{"compound": "elementary step HI(ads) + O(ads) → OH(ads) + I(ads) on W(110)", "method": "RPBE//rev-vdW-DF2", "activation barrier from the separately adsorbed reactants [eV]": 0.26}
{"compound": "cubic Al3Sc (scandium trialuminide)", "space_group": "Pm-3m", "system": "unsupported (111) film with a thickness of 0.71 nm, made, 3 monolayers, 300 K, transport along [10-1], projected onto atomic spheres", "method": "r2SCAN meta-GGA", "remark": "very sensitive to the Fermi level", "share of the ballistic conductance (layer 1 from the top, Al/Sc) [%]": 32.0, "share of the ballistic conductance (layer 2 from the top, Al/Sc) [%]": 36.1}
{"compound": "HfO2 (Pca2₁) doped with Ce at 6.25% of the cation sublattice", "system": "single-domain (001) epitaxial film at +2% in-plane biaxial strain, single Hf30Ce2O64 SQS, 1 ∥ long axis, 3 ∥ polarization defined relative to the fluorite phase", "method": "r2SCAN+rVV10", "remark": "not checked against measurements", "piezoelectric constant e33 [C/m²]": -2.13, "piezoelectric constant e31 [C/m²]": -2.88, "piezoelectric constant e32 [C/m²]": -1.81, "piezoelectric constant e15 [C/m²]": -0.53, "piezoelectric constant e24 [C/m²]": 0.44}
{"compound": "indium gallium oxide (amorphous, 1 In per 1 Ga)", "system": "O atom (bonded to 3 Ga; 3.75 Å from the defect) at interstitial H (charge -1; as a hydroxyl; nearest metals Ga at 2.4 Å, Ga at 2.5 Å, Ga at 2.5 Å, Ga at 2.8 Å and In at 2.9 Å)", "method": "r2SCAN meta-GGA", "remark": "not checked against measurements; a learned potential made the glass; it may ionize in a larger cell; metals trap two of the electrons, and in HSE06 such forms are almost never as stable as charge +1; includes a lasting rearrangement of the glass; without the cell's charged background, about 0.2 eV higher per unit of positive charge; with the core hole its sign may differ", "initial-state O 1s binding-energy shift (relative to its element's mean in the defect-free film) [eV]": -0.03, "initial-state O 1s binding-energy shift (relative to the same atom without the defect) [eV]": -0.05}
{"compound": "Si-C cleavage by H3PO4(aq) in Si(OH)3-CH2SiH3 (cluster model for SiC or SiCO)", "system": "adduct-free direct alternative to the lowest reaction path identified, at 1 M etchant with 3 more explicit waters", "method": "LC-ωPBE-D3(BJ)/SMD//B3LYP-D4", "remark": "this method missed its lab check", "Gibbs energy barrier at 25 °C (largest rise from the reactants or any minimum reached first) [kJ/mol]": 160.3}
{"compound": "amorphous oxide with a metal composition of In:Ga:Zn = 1:1:2", "system": "O atom (bonded to 1 In, 1 Ga and 1 Zn; 3.19 Å from the defect) at an O vacancy holding one H (charge -1; as H on metal; the missing O was bonded to 1 In and 2 Zn; nearest metals Zn at 1.6 Å, Zn at 1.9 Å, In at 2.0 Å, Zn at 3.0 Å and Zn at 3.1 Å)", "method": "r2SCAN meta-GGA", "remark": "not checked against measurements; a learned potential made the glass; it may ionize in a larger cell; metals trap two of the electrons, and in HSE06 such forms are almost never as stable as charge +1; without the cell's charged background, about 0.2 eV higher per unit of positive charge; with the core hole its sign may differ", "initial-state O 1s binding-energy shift (relative to its element's mean in the defect-free film) [eV]": -0.24, "initial-state O 1s binding-energy shift (relative to the same atom without the defect) [eV]": -0.08}
{"compound": "O-atom loss on electron ionization of gaseous ScOF (products: ScF⁺ + O + 2 e⁻)", "method": "ωB97M-V//ωB97X-D3(BJ)", "remark": "not checked against measurements; unsure, as CCSD(T) disagrees", "thermochemical threshold energy at 0 K [eV]": 13.03}
{"compound": "cubic Si (silicon)", "space_group": "Fd-3m", "system": "As_Si at the 30° Shockley partial, Burgers vector 1/6⟨112⟩, line along ⟨110⟩, glide plane (111), core structure: glide set, with its core atoms paired along the line, one defect per 15.4 Å of line", "method": "r2SCAN meta-GGA", "remark": "this method missed its lab check", "binding energy to the dislocation (positive if they attract, Fermi level 0.14 eV above the valence band) [eV]": 0.11, "binding energy to the dislocation (positive if they attract, Fermi level 0.73 eV above the valence band) [eV]": 0.11}